According to r2SCAN with HSE06 band edges, a vacant magnesium site in calcium magnesium boride CaMgB14 (Imma) (in the growth that favours it most) has a defect formation energy ΔH_D,q (q = +2, E_F = E_V) of 0.64 eV, a defect formation energy ΔH_D,q (q = +1, E_F = E_V) of 0.88 eV, a defect formation energy ΔH_D,q (q = 0, E_F = E_V) of 1.61 eV, a defect formation energy ΔH_D,q (q = -1, E_F = E_V) of 2.42 eV and a defect formation energy ΔH_D,q (q = -2, E_F = E_V) of 3.75 eV.
According to r2SCAN with HSE06 band edges, lithium incorporated on the calcium sublattice in CaZnSi2O6 clinopyroxene (in the growth that favours it most) (remark: further charges may be stable) has a formation energy with the Fermi level at midgap of -0.08 eV.
According to r2SCAN with HSE06 band edges, Ba on Bi's site in BaBiBS4 (C2/m) has an ε(+1/-1) − E_v of 0.93 eV and an E_c − ε(+1/-1) of 1.85 eV.
At the r2SCAN+rVV10 with HSE06 band edges level, tin incorporated on the antimony sublattice in orthorhombic antimony sulfide (site 4c at 0.35 0.25 0.97) (remark: further charges may be stable) shows an ε(+1/-1) − E_v of 0.65 eV and an E_c − ε(+1/-1) of 1.18 eV.
At the r2SCAN+U level, a (100) slab of lithium manganese vanadium fluoride LiMnVF6 (P42nm) (terminated by 3 F, with LiMnV beneath) shows a m_loc of the uppermost Mn sites of 4.05 μB and a m_loc of the uppermost V sites of 1.48 μB.
At the HSE level, a (10-11) slab of barium lanthanum iron oxide Ba2LaFe3O9 (P-3m1) (Ba-terminated, with O beneath, from the bulk band edges) shows an ionisation energy of 5.36 eV.
According to r2SCAN+rVV10, a (01-12) slab of bismuth indium sulfide BiInS2 (R-3m) (S-terminated, with BiIn beneath) has an out-of-plane displacement of outer sulfur atoms (positive away from the slab centre) of 0.10 Å.
According to r²SCAN, a (010) slab of palladium selenide Pd5Se (C2/m) (Pd5Se-terminated, with Pd5Se beneath) has an out-of-plane displacement of outer selenium atoms (positive away from the slab centre) of 0.04 Å.
According to r2SCAN with HSE06 band edges, oxygen incorporated on the phosphorus sublattice in ordered Ga0.5Al0.5P (R3m) (site 3a at 0 0 0.12, in the growth that favours it most) has a defect formation energy ΔH_D,q (q = +1, E_F = E_V) of 1.17 eV and a defect formation energy ΔH_D,q (q = -1, E_F = E_V) of 4.35 eV.
According to HSE, a pair made of titanium incorporated on the silicon sublattice and the hydrogen interstitial in 4H-silicon carbide has an association energy (> 0 is attractive) for Fermi energy at the valence band edge of 0.91 eV, an association energy (> 0 is attractive) for Fermi energy at mid-gap of 0.91 eV, an association energy (> 0 is attractive) for Fermi energy at the conduction band edge of 0.65 eV and an association energy (> 0 is attractive) for neutral defects of 1.13 eV.
According to r2SCAN+rVV10, In4As3P (Pmm2) has a distance to the convex hull of 2 meV per atom, an energy of cohesion of 3.27 eV/atom and a mass per unit volume of 5.41 g/cm³.
At the r²SCAN level, a random solid solution of Co0.254Al0.746 (Fm-3m) (remark: The cell didn't keep the structure that is given, since its atoms moved up to 2.0 Å from their sites and it was strained by 9%, so its values are those of a distorted form) shows a mean atomic volume of 14.4 A^3/atom.
At the r2SCAN with HSE06 band edges level, chromium incorporated on the zinc sublattice in YZnAsO (P4/nmm) (in the growth that favours it most) (remark: further charges may be stable) shows a defect formation energy ΔH_D,q (q = +1, E_F = E_V) of 0.32 eV, a defect formation energy ΔH_D,q (q = 0, E_F = E_V) of 0.67 eV, a defect formation energy ΔH_D,q (q = -1, E_F = E_V) of 1.21 eV, a defect formation energy ΔH_D,q (q = -2, E_F = E_V) of 3.20 eV and a defect formation energy ΔH_D,q (q = -3, E_F = E_V) of 5.28 eV.
According to r²SCAN, a (111) slab of Sr-Be compound SrBe13 (Fm-3c) (terminated by a half-occupied layer of Be, with 3 Be beneath) has a specific surface energy of 2.21 J/m2.
At the r2SCAN+U+rVV10 level, MnSb2F8 (C2/m) shows an ionisation energy of the monolayer of 5.82 eV, a depth of the monolayer conduction band minimum below the vacuum level of 1.40 eV, a monolayer thickness excluding van der Waals radii of 3.09 Å, a layer-to-layer distance in the crystal of 4.89 Å and a closest atomic contact between neighboring layers of 2.83 Å.
According to HSE, Ir on W's site in 2H-WSe2 (P63/mmc) has a zero-phonon line energy E_ZPL for capture of an electron by the defect with charge +1 of 0.83 eV, a Franck-Condon shift d_FC for capture of an electron by a center of charge +1 of 0.09 eV, a ⟨ħω⟩ (e⁻ capture, initial q = +1) of 19 meV, a Huang–Rhys factor S (lower bound, electron capture, q = +1) of 4.6, a classical barrier for nonradiative electron capture in the +1 charge state of 1.56 eV and a luminescence band maximum for radiative capture of an electron by the defect with charge +1 of 0.74 eV.
At the r²SCAN level, migration of the chlorine interstitial in α-quartz germania (1+ charge state) (remark: this method missed its lab check) shows a diffusion barrier along [0 0 1] of 0.95 eV.
According to HSE, vanadium incorporated on the zirconium sublattice in Zr3O3N2 (Cm) (site 2a at 0.67 0 0.19) has an ε(+1/0) − E_v of 1.54 eV, an E_c − ε(+1/0) of 2.34 eV, an ε(0/-1) − E_v of 1.97 eV, an E_c − ε(0/-1) of 1.91 eV, an ε(-1/-2) − E_v of 3.47 eV and an E_c − ε(-1/-2) of 0.41 eV.
At the r²SCAN level, palladium(II) sulfate (001) (C2/c) (terminated by a half-occupied layer of Pd, with O beneath) shows a specific surface energy of 0.56 J/m2.
According to DD-RSH-CAM, Mg on Ca's site in Ca2MgWO6 (P21/c) has an ε(0/-1) − E_v of 5.68 eV and an E_c − ε(0/-1) of 0.48 eV.
At the r²SCAN level, ThGeSe (001) (I4/mmm) (Se-terminated, with Th beneath) shows an out-of-plane displacement of outer selenium atoms (positive away from the slab centre) of 0.07 Å.
At the r2SCAN+rVV10 with HSE06 band edges level, aluminum incorporated on the magnesium sublattice in magnesium mercury telluride Mg2HgTe3 (Cc) (site 4a at 0 0.08 0) shows an ε(+1/-1) − E_v of 1.88 eV and an E_c − ε(+1/-1) of 0.20 eV.
At the r²SCAN level, the (110) surface of Mn5Ge (Cmmm) (ending in Mn over Mn and Ge and, on the other side, ending in Mn over Mn, Mn and Ge) shows an average surface energy of the two slab faces of 1.70 J/m2 and a directionally averaged mean tensile surface stress f of 0.6 N/m.
According to r²SCAN, Cu3Au-type NiPt3 (111) (NiPt3-terminated, with NiPt3 beneath) has a m_loc of the uppermost Ni sites of 1.17 μB.
According to r²SCAN, a (110) slab of terbium copper antimonide Tb3Cu3Sb4 (I-43d) (terminated by a half-occupied layer of Sb, with TbCu beneath, from the bulk band edges) (remark: 4f levels left out) has a conduction band minimum below the vacuum level of 4.36 eV.
According to r2SCAN+rVV10 with HSE06 band edges, a vacant nickel site in CdI2-type nickel dioxide (remark: further charges may be stable) has a N_unpaired (q = +1) of 5, a N_unpaired (q = 0) of 4, a N_unpaired (q = -1) of 3 and a N_unpaired (q = -2) of 2.
At the HSE level, a random solid solution of As2Te0.722Se2.278 (C2/m) shows a calculated E_g of 0.94 eV.
At the r²SCAN level, migration of the copper interstitial in silicon (neutral charge state, unpaired electrons: 1) (remark: At the lowest form or the saddle a carrier is only weakly bound, and spreads over much of the supercell) shows an E_m (3D) of 0.18 eV.
According to r2SCAN+rVV10, a neutral Nb vacancy in TlNbOBr4 (C2) (Nb-rich) has a ΔE_f without atomic relaxation of 14.73 eV.
According to r²SCAN, a (101) slab of barium lanthanum manganese sulfide BaLa2MnS5 (I4/mcm) (terminated by a half-occupied layer of S, with S and La beneath) has an out-of-plane displacement of outer sulfur atoms (positive away from the slab centre) of -0.02 Å.
At the r²SCAN level, the (001) surface of Ba2Mn3Sb2O2 (I4/mmm) (ending in half a plane of Ba over MnO2) shows a work function of 1.92 eV.
At the r2SCAN with HSE06 band edges level, Cr on Zr's site in SrZrF6 (Cmme) shows an ε(-1/-2) − E_v of 6.75 eV and an E_c − ε(-1/-2) of 1.97 eV.